| Crystal | System | Functional | Shortest bond length between an Ga atom of the adsorbate and an S atom of the surface [Å] | Largest-magnitude change in Ga-C bond length on adsorption (signed) [Å] |
|---|---|---|---|---|
| GaMe3 adsorbed on a free monolayer of MoS2, with one top S in 16 missing | adsorbed without dissociation, 0.72/nm² | r²SCAN+rVV10 | 2.85 | 0.012 |